Computed values

PtCuSi (F-43m) / r2SCAN / DOS(EF) 0.40 per eV per atom
La3RuIn3Ge2 (P-62m) / r2SCAN / DOS(EF) 0.44 per eV per atom
Sc2Rh4Pt2B (I4/mmm) / r2SCAN / DOS(EF) 0.72 per eV per atom
BaPdAgGe2 (I-4m2) / r2SCAN / DOS(EF) 0.47 per eV per atom
CeCd2 (P6/mmm) / r2SCAN / DOS(EF) 0.62 per eV per atom
Mg8Rh2Cu (C2/m) / r2SCAN / DOS(EF) 0.34 per eV per atom
FeIrO4 (P2/c) / r2SCAN+U / DOS(EF) 0.38 per eV per atom
SrPdGaAl (R3m) / r2SCAN / DOS(EF) 0.52 per eV per atom
Sc2Pt4ZnSi3 (P-4m2) / r2SCAN / DOS(EF) 0.58 per eV per atom
Sc2GaSi (Amm2) / r2SCAN / DOS(EF) 0.61 per eV per atom
Sr3Mg4Si4 (Immm) / r2SCAN / DOS(EF) 0.084 per eV per atom
Mg8CuAu2 (Immm) / r2SCAN / DOS(EF) 0.32 per eV per atom